Calculated properties

Nb₃Au in Pm-3n, #223; DFT-LDA; density of states within about 0.4 eV of the Fermi level 1.138 states/eV per atom
AuMn in Pm-3m; PBE+rVV10L; density of states within about 0.4 eV of the Fermi level 0.593 states/eV per atom; largest spin moment on one atom 3.754 μB [observed: AuMn (CsCl type, tetragonally distorted at room temperature, P4/mmm): ordered moment = 4.6 μB (for Mn, extrapolated to 0 K)]
CuAl2-type Ta2Ni in I4/mcm; r2SCAN meta-GGA; density of states within about 0.4 eV of the Fermi level 0.836 states/eV per atom
ordered Hf₀.₅Zr₀.₅SeTe in P2/m, #10, Sb-for-Te substitution (Sb_Te), with 25% antimony; rev-vdW-DF2; density of states within about 0.4 eV of the Fermi level 0.315 states/eV per atom
ordered W₀.₅Mo₀.₅Ge₀.₅Si₁.₅ in P4mm, #99; GGA-PBE; density of states within about 0.4 eV of the Fermi level 0.161 states/eV per atom
GaAlNAs in P3m1, Sn substituting for Ga, 1 in 9; r2SCAN meta-GGA; density of states within about 0.4 eV of the Fermi level 0.141 states/eV per atom
Ta5NbN6 in Cm; GGA-PBE (remark: doubtful); density of states within about 0.4 eV of the Fermi level 0.118 states/eV per atom
Si₄GeC₃ in P-43m, #215; DFT-LDA (remark: doubtful); density of states within about 0.4 eV of the Fermi level 0.110 states/eV per atom
Sc3CuRu2 in P-3m1; r2SCAN meta-GGA; density of states within about 0.4 eV of the Fermi level 0.474 states/eV per atom
Li₄Cd₂PbSn in R-3m, #166; GGA-PBE (remark: doubtful); density of states within about 0.4 eV of the Fermi level 0.293 states/eV per atom
GdScSi₂ in Amm2, #38, neutral vacant Si site (Va_Si) (site 2 of 2), supercell of 28 atoms; r2SCAN meta-GGA; density of states within about 0.4 eV of the Fermi level 0.565 states/eV per atom; spin polarisation near the Fermi level -1.38 %; net spin moment of the cell 53.47 μB; largest spin moment on one atom 7.182 μB
LiFeP in P4/nmm; vdW-DF-cx; density of states within about 0.4 eV of the Fermi level 0.559 states/eV per atom
cupric oxide (CuO) in P6₃mc, #186; r2SCAN meta-GGA; density of states within about 0.4 eV of the Fermi level 1.055 states/eV per atom
tetragonal tin monoxide, In-for-Sn substitution (In_Sn), with 25% indium; LAK; density of states within about 0.4 eV of the Fermi level 0.149 states/eV per atom
A15 trivanadium silicide, Mn-for-vanadium substitution (Mn_V), 1/24 substitution; r2SCAN meta-GGA; density of states within about 0.4 eV of the Fermi level 1.116 states/eV per atom
ZrMoSe₄ in P-6m2, #187, P-for-Se substitution (P_Se) (next to 3 Zr), 1/16 substitution; rVV10; density of states within about 0.4 eV of the Fermi level 0.242 states/eV per atom
NbWS₂Se₂ in Pm, #6, As-for-Se substitution (As_Se) (site 4 of 4), with 25% arsenic; r2SCAN+rVV10; density of states within about 0.4 eV of the Fermi level 0.547 states/eV per atom
Ti₂RuAl in P4/mmm, #123, Ga-for-Al substitution (Ga_Al), with 25% gallium; TPSS (remark: doubtful: the average over energy may be far from the value at the Fermi level itself, and can even change the other way); density of states within about 0.4 eV of the Fermi level 0.802 states/eV per atom
WTaS₃Se in Pm, #6; r2SCAN meta-GGA; density of states within about 0.4 eV of the Fermi level 0.390 states/eV per atom
TiSeTe in P-3m1, under +1% of biaxial strain in the (0001) plane (on the ordered crystal's own axes); PBE+D3(BJ); density of states within about 0.4 eV of the Fermi level 0.622 states/eV per atom
Ta₃CoW₂Mo₃ in R3, #146; BLYP; density of states within about 0.4 eV of the Fermi level 0.763 states/eV per atom; spin polarisation near the Fermi level 5.92 %; largest spin moment on one atom 1.319 μB
Ti₆IrAu in Pm-3, #200, Pd-for-Au substitution (Pd_Au), 1/4 substitution; GGA-PBEsol; density of states within about 0.4 eV of the Fermi level 1.196 states/eV per atom
NbW₃Te₈ in Pm, #6, neutral vacant Te site (Va_Te) (site 8 of 8), supercell of 24 atoms; optB88-vdW; density of states within about 0.4 eV of the Fermi level 0.394 states/eV per atom
GeSi₃C₃Sn in P3m1, #156; GGA-PBEsol; density of states within about 0.4 eV of the Fermi level 0.148 states/eV per atom
Cu₄BiP₃S₄ in Pm, #6; DFT-LDA; density of states within about 0.4 eV of the Fermi level 0.146 states/eV per atom
In₂Ga₄AsSb₅ in Pm, #6, Pb-for-In substitution (Pb_In) (next to 4 Sb), 1/4 substitution; DFT-LDA; density of states within about 0.4 eV of the Fermi level 0.139 states/eV per atom
GST124 (GeSb₂Te₄) in R-3m, #166, Sn-for-Sb substitution (Sn_Sb), 1/8 substitution; r2SCAN meta-GGA; density of states within about 0.4 eV of the Fermi level 0.388 states/eV per atom
ScNbB₂ in Pmn2₁, #31, C-for-B substitution (C_B) (site 1 of 2), 1/16 substitution; r2SCAN meta-GGA; density of states within about 0.4 eV of the Fermi level 0.491 states/eV per atom
NbWMo₂S₈ in Pmm2, #25, neutral W-on-Mo antisite (W_Mo) (site 2 of 2), supercell of 24 atoms; rSCAN; density of states within about 0.4 eV of the Fermi level 0.282 states/eV per atom
YScCo₄B₄ in P4/mmm, #123; r2SCAN meta-GGA; density of states within about 0.4 eV of the Fermi level 0.388 states/eV per atom
B33 ZrNi, Mn-for-Ni substitution (Mn_Ni), with 8.33% manganese; GGA-PBEsol; density of states within about 0.4 eV of the Fermi level 0.826 states/eV per atom
pyrite-type platinum diantimonide, Bi-for-Sb substitution (Bi_Sb), with 6.25% bismuth; AM05; density of states within about 0.4 eV of the Fermi level 0.196 states/eV per atom